DFT results

compound	symmetry	case	functional	remark	result
amorphous Si3N4 with 4.3 NH2 and 4.3 NH per nm²	-	etch step (*N)SiF3 + H2O(g) → *NH + SiF3(OH)(g) (H2O breaking the last Si-N back bond; once the site has reacted with 2 HF; the site also has a dative bond to *NH2), at the Si that starts bonded to F at 1.61, F at 1.61, F at 1.63, N at 1.73 and N at 2.15 Å, whose 1.73 Å bond breaks, 1.16 nm² cell	transition-state theory on HSE06-D3(BJ)//r²SCAN+rVV10	r2SCAN+rVV10 missed its lab check on barriers; its edge-sharing tetrahedra may be unusually reactive; one patch of a glass that a learned potential made; one site of one small amorphous model; the surface is metastable, as it has a lower form	decadic logarithm of the barrier-crossing frequency per vacant site in s⁻¹ from the gas at 1 Torr and 25 °C -12.4; decadic logarithm of the barrier-crossing frequency per vacant site in s⁻¹ from the gas at 1 Torr and 250 °C -6.6; decadic logarithm of the barrier-crossing frequency per vacant site in s⁻¹ from the gas at 1 Torr and 600 °C -3.3; log10(k/s⁻¹) for barrier crossing from the adsorbed state at 25 °C -8.6; log10(k/s⁻¹) for barrier crossing from the adsorbed state at 250 °C -0.3; log10(k/s⁻¹) for barrier crossing from the adsorbed state at 600 °C 4.1
Mo(110)-(2×1) with 0.5 ML of O in threefold hollow sites	-	surface Mo atom (bonded to O and 10 Mo, and to C and Zn of the adsorbate; 1.0 Å below the adsorbate-free surface's top heavy atom) beside intact adsorbed ZnEt2, adsorbed at an areal density of 0.89/nm²	PBEsol ΔSCF on r²SCAN+rVV10 geometries	its lab check passed, but had no case like this; at best metastable, as a reacted form is lower	molybdenum 3d5/2 electron binding energy below the Fermi level after calibration against a single experimental peak 228.14 eV; ΔBE(Mo 3d5/2) vs. the substrate peak 0.24 eV
BaTiO3 (perovskite)	-	biaxially strained (111) film, ε = -2%, space group R3m	r²SCAN+rVV10	not checked against measurements	mean distance between barium and its coordinating neighbours 2.799 Å; minimum bond length around Ba 2.774 Å; CN_eff(Ba) 11.9; maximum Ba displacement from the ideal position 0.08 Å; mean distance between titanium and its coordinating neighbours 1.954 Å; minimum bond length around Ti 1.886 Å
hafnon (hafnium orthosilicate)	-	F_O center, most favourable atomic arrangement for each defect charge	DD-r²SCAN	a doubtful state; not checked against measurements	relaxation volume in charge state -1 with the Fermi level at the valence band maximum 4.7 Å³; charge-state -1 relaxation volume, Fermi level pinned to the conduction band edge 0.8 Å³; ∂E^f/∂ε_biax, (001) plane, tensile ε > 0, q = -1, E_F = VBM 2 meV/%; strain sensitivity of the defect formation energy under [100] uniaxial tensile stress, signed minimum over orientations (q = -1, Fermi level at VBM) -17 meV/%; strain coefficient of the formation energy (tension positive) for uniaxial loading along [100] with free lateral relaxation, most positive over orientations, charge -1, Fermi level at E_V 19 meV/%
yttrium and scandium co-doped monoclinic ZrO2 (P21/c) on 6.25% and 6.25% of cation sites respectively, with 3.12% of O sites vacant for charge compensation	-	fully relaxed, single Zr28Y2Sc2O62 SQS	DFT-LDA	not checked against measurements	shortest lattice parameter of the pseudocubic cell 5.125 Å; intermediate pseudocubic lattice parameter 5.160 Å; largest of the three pseudocubic cell lengths 5.265 Å
amorphous InZnO_x (In/Zn = 1/2)	-	O atom (bonded to 2 In and 1 Zn; 3.71 Å from the defect) at an O vacancy holding one H (charge +1; as H on metal; the missing O was bonded to 3 In and 1 Zn; nearest metals Zn at 2.1 Å, In at 2.1 Å, In at 2.6 Å, In at 3.1 Å and In at 3.2 Å)	HSE06 on r²SCAN geometries	such values missed their lab check; a learned potential made the glass	nuclear quadrupole coupling constant C_Q of ¹⁷O 4.51 MHz
wurtzite Al0.67Sc0.33N(0001) film sandwiched between Si-terminated NiSi2(111) electrodes under short-circuit conditions	-	8 cation planes thick, ordered alloy with zigzag chains of the rarer cation, fluorite-type NiSi2 strained to fit the film, abrupt single-domain model	RPBE on r²SCAN+rVV10 geometries	the same calculation in HSE06 missed its lab check	electron SBH at the interface on the tail side of the polarization vector 1.06 eV; electron Schottky barrier height with polarization pointing toward the interface 1.16 eV; hole Schottky barrier height with polarization pointing away from the interface 1.89 eV; E_F − E_V at the interface that the polarisation points towards 1.79 eV
wurtzite Al0.83Sc0.17N doped with 16.7% La on the cation sites	-	fully relaxed, single Al32Sc8La8N48 SQS	DFT (PBEsol)	not checked against measurements	unit-cell parameter a 3.332 Å; unit-cell edge c 5.178 Å
pair of neutral Kr and Ba atoms in vacuum	-	lowest electronic state identified	scalar-relativistic r²SCAN	-	highest occupied molecular orbital energy at a separation of 0.35 Å -3.39 eV; highest occupied molecular orbital energy at a separation of 0.4 Å -3.11 eV; highest occupied molecular orbital energy at a separation of 0.45 Å -3.86 eV; highest occupied molecular orbital energy at a separation of 0.5 Å -3.85 eV; highest occupied molecular orbital energy at a separation of 0.6 Å -3.32 eV; highest occupied molecular orbital energy at a separation of 0.7 Å -3.02 eV
polar orthorhombic HfO2 (space group 29) with a cation-site Ti fraction of 6.25%	-	no applied stress, one quasirandom Hf30Ti2O64 supercell, single-domain homogeneous reversal by way of the T phase (P4_2/nmc)	DFT (PBEsol)	the same calculation in r2SCAN+rVV10 missed its lab check; real films switch at far lower fields	ideal coercive field from the steepest point of the switching energy profile, forward 14.9 MV/cm; theoretical intrinsic coercivity from the steepest slope of the polarization-reversal path, backward 19.3 MV/cm
tetragonal-phase (P4mm) BaTiO3(001) with RuO2-terminated SrRuO3(001) top and bottom contacts shorted together	-	17 cation layers, BaO-terminated, -2% biaxial strain, cubic perovskite SrRuO3 strained to match the film, abrupt interfaces, single domain, layers numbered from the interface the polarization points away from	r²SCAN+rVV10	not checked against measurements	DOS(E_F) of cation plane 7 4.7e-08 per eV per cation; DOS(E_F) of cation plane 8 1.1e-07 per eV per cation; DOS(E_F) of cation plane 9 6.1e-09 per eV per cation; DOS(E_F) of cation plane 10 1.5e-06 per eV per cation; DOS(E_F) of cation plane 11 9.3e-08 per eV per cation; DOS(E_F) of cation plane 12 2.7e-05 per eV per cation
epsilon1-tricopper germanide	-	upper face (010), I along [100], single grain, diffuse surfaces (p = 0), lattice parameters with a less than b	r²SCAN + a Boltzmann size-effect model	not checked against measurements; its bulk resistivity comes from a calculation that missed its lab check	resistivity at 295 K for a film thickness of 5 nm 13.7 μΩ·cm; resistivity at 295 K for a film thickness of 10 nm 10.0 μΩ·cm; resistivity at 295 K for a film thickness of 20 nm 8.01 μΩ·cm
gas-phase reaction WCl3(NH2)3 → WCl3(NH2)2 + NH2	-	-	a collision-limit estimate on PBE0-D3(BJ)	not checked against measurements	upper bound on log10(k∞/s⁻¹) at 200 °C -3.7; upper bound on log10(k∞/s⁻¹) at 300 °C 0.2; upper bound on log10(k∞/s⁻¹) at 400 °C 2.9
gaseous Ir(MeCp)(chd)	-	10 Pa in 100 Pa of N2, chd: 1,3-cyclohexadiene	unimolecular rate theory on CCSD(T)//PBE0-D3(BJ)	the same calculation in ωB97M-V missed its lab check on main-group rates; faster routes may be missing	log10 of an upper bound on the summed rates of all one-step unimolecular decomposition channels in s⁻¹ at 100 °C -31.9; log10 of an upper bound on the summed rates of all one-step unimolecular decomposition channels in s⁻¹ at 200 °C -21.0; log10 of an upper bound on the summed rates of all one-step unimolecular decomposition channels in s⁻¹ at 300 °C -13.8; log10 of an upper bound on the summed rates of all one-step unimolecular decomposition channels in s⁻¹ at 400 °C -8.8; temperature for an upper-limit total one-step unimolecular decomposition rate of 0.01 s⁻¹ 610 °C
amorphous InGaO_x (In/Ga = 3/1)	-	O atom (bonded to 2 In and 1 Ga at 1.85 to 2.25 Å), pristine, quenched model 3	r²SCAN with semicore states	such values missed their lab check; a learned potential made the glass; the sign means little, as η is near 1	nuclear quadrupole coupling constant C_Q of ¹⁷O -3.27 MHz
Pt(111) at a terrace loading of 8.4 F/nm²	-	etch step *PtF5 + *F → PtF6(g) (the Pt is an adatom, and takes F from the terrace), cell area 1.07 nm²	r²SCAN+rVV10	not checked against measurements; its electronic state is in doubt; the initial surface has a lower form	ΔE_r for forming the adsorbed products, before they desorb -0.02 eV; reaction energy to the adsorbed product in its most stable configuration found -0.44 eV
gaseous BMe3(NMe3)⁺	-	doublet, cation of: trimethyl(trimethylamine)boron	ωB97X-D3(BJ)	-	maximum C–B–N valence angle 115 deg
amorphous multicomponent oxide with In, Ga and Zn cations in a mole ratio of 2:1:3	-	O atom (bonded to 2 In, 1 Ga and 1 Zn at 1.85 to 2.43 Å), pristine, quenched model 2	HSE06 on r²SCAN geometries	such values missed their lab check; a learned potential made the glass	nuclear quadrupole coupling constant C_Q of ¹⁷O 2.58 MHz
SiHMe3 adsorbed on bare amorphous InGaZnO4	-	0.86 intact molecules per nm²	HSE06-D3//r²SCAN+rVV10	not checked against measurements; one small patch, and a learned potential made the glass; at best metastable, as a reacted form is lower in r2SCAN+rVV10	adsorbate binding energy E_b (more negative = stronger binding) -1.17 eV
Ru(0001), with a full layer of H in fcc hollows	-	surface Ru atom (bonded to 2 H and 9 Ru, and to C of the adsorbate; 0.2 Å above the adsorbate-free surface's top heavy atom) beside reacted CF2 (turned into CHF2 (with H from the slab, on Ru)), coverage 0.99 per nm²	r²SCAN+rVV10	other products may be lower	interatomic distance between bonded Ru and H atoms 1.82 Å; shortest Ru–Ru bond length 2.63 Å; longest Ru-Ru bond distance 2.80 Å; r(Ru_surf–C_ads) 2.13 Å
gas-phase DEA pathway from Ga(NCO)2 to the fragment anion NCO⁻ and its neutral counterpart Ga(NCO)	-	-	PBE0-D3(BJ)//ωB97X-D3(BJ)	not checked against measurements	thermochemical threshold E_th(0 K) -1.30 eV
zinc-blende boron nitride	-	V_B center, charge 0, spin 3/2, about Td symmetry, nucleus: B with 4 N at 1.56 Å, 3.85 Å from the atom with the most spin, mean of 12 alike	hybrid DFT (HSE06)	in a test radical the isotropic part was over 25% off the all-electron value	A(¹¹B) principal value (smallest in magnitude) 0.10 MHz; intermediate-magnitude principal value of the ¹¹B hyperfine tensor 0.16 MHz; ¹¹B hyperfine tensor eigenvalue of largest magnitude 1.00 MHz; core polarisation term of the ¹¹B isotropic HFCC -0.12 MHz
gas-phase reaction W(PF3)3 → W(PF3)2 + PF3	-	-	CCSD(T)//PBE0-D3(BJ)	-	DH_298 (bond dissociation enthalpy) 285.5 kJ/mol
GdScO3 (perovskite)	-	P21/m film in (001) orientation, strained -2% along both in-plane directions, a ≤ b in the pseudocubic basis	DFT (PBEsol)	the same calculation in PBEsol on the r2SCAN+rVV10 structure missed its lab check	optical dielectric constant along the a axis 4.96; relative permittivity at optical frequencies for E ∥ b 4.67; high-frequency dielectric constant along c 4.95
hP12-tungsten diboride	-	-	RPBE//rev-vdW-DF2	not checked against measurements	heat of formation at 298 K from harmonic phonons -0.335 eV per atom
the aqueous conversion of [RuO(O2)(OH)3]⁻ (trigonal bipyramidal, triplet, ligand bound by 1 O) to [RuO2(HO2)(OH)2]⁻ (trigonal bipyramidal, singlet, ligand bound by 1 O, protonated at O)	-	balanced by liquid water; ligand, in any protonation state: peroxide	LC-ωPBE-D3(BJ)/SMD//B3LYP-D4 with no outer waters	not checked against measurements; a ligand is largely a radical, so the oxidation state is only formal	standard-state Gibbs free energy change (25 °C) 64.1 kJ/mol
gaseous RuCl	-	name: ruthenium monochloride	ωB97M-V//ωB97X-D3(BJ)	not a one-electron transition, so may not be a spectrum's first strong band	ΔE_relax (anion, neutral geometry → anion geometry) -0.07 eV
an isolated pair of neutral Co and Lu atoms	-	lowest electronic state found	scalar-relativistic r²SCAN	-	energy separation of the two lowest-lying electronic configurations found at an internuclear distance of 0.8 Å 0.01 eV; energy separation of the two lowest-lying electronic configurations found at an internuclear distance of 0.9 Å 0.30 eV; energy separation of the two lowest-lying electronic configurations found at an internuclear distance of 1 Å 0.48 eV; energy separation of the two lowest-lying electronic configurations found at an internuclear distance of 1.1 Å 0.64 eV; energy separation of the two lowest-lying electronic configurations found at an internuclear distance of 1.2 Å 0.72 eV; energy separation of the two lowest-lying electronic configurations found at an internuclear distance of 1.3 Å 0.75 eV
AlN	P63mc	inclusion of four cubically stacked layers on (0001), both faces together	PBEsol on r²SCAN geometries	not checked against measurements	fault energy per unit area 392 mJ/m²
CoSi	P213	free-standing 0.42 nm diameter [111] nanowire, 10 atoms per repeat, as Co5Si5	RPBE on rescaled r²SCAN geometries	not checked against measurements; partly reconstructed from the ideal cut	per-atom excess energy E_exc vs. bulk (0 K) 1.380 eV per atom; excess energy normalized by the nominal surface area at 0 K 2.14 J/m^2
HfO2/SiO2 on Si(001)	-	Si atom (bonded to 1 O at 1.66 Å and 3 Si at 2.33 to 2.43 Å; 5.1 Å from the defect's centre; 0.5 Å into the Si from the Si/SiO2 interface at the channel's upper face) at interstitial H (charge +1; 0.9 Å into the Si from the Si/SiO2 interface at the channel's upper face) in a stack	PBEsol ΔSCF on HSE06 geometries	atoms' shifts narrowly missed their lab check; one small model of the interface; a final state kept from drawing electrons into an empty level; the frozen core made Si's shifts 12% too large in test molecules	Si 2p core-level shift relative to the mean binding energy inside defect-free Si 1.23 eV; Si 2p binding energy shift due to initial-state effects, relative to the line averaged over the silicon interior before the defect is introduced 0.99 eV; ΔBE(Si 2p), final-state term, w.r.t. mean line inside defect-free Si 0.24 eV
free-standing HfO2 slab (parent phase: polar orthorhombic Pca21, orientation: (001), cation layers: 6)	-	polar axis c, in-plane lattice relaxed, with areas as cut, with 1 × (OH⁻ added on the positive face and H⁺ added on the negative face) per 26 Å² cell	HSE06 on r²SCAN+rVV10 geometries	not checked against measurements; sensitive to the arrangement of H; the k-mesh can miss a band edge	ionisation potential at the positive polar surface 7.29 eV; E_vac − E_VBM at the negative polar surface 7.10 eV; E_ea (positively polarised face) 2.22 eV; EA of the negatively polarized surface 2.03 eV; calculated E_g (counting any surface states) 5.06 eV